According to r²SCAN molecular dynamics, one impact of a neutral 25 eV Ar atom on bare amorphous Al2O3 (incident along the normal, aimed at a point 0.1 Å from the highest atom, which is O, on a line that passes 0.10 Å from O at the top and 1.49 Å from Al 0.5 Å below the top, slab at 0 K, depths below the host's highest atom, negative above it) (remark: the total energy wasn't well conserved; one trajectory, not a mean; a learned potential made the glass) has a kinetic energy of the slab (at 338.8 fs) of 6.71 eV.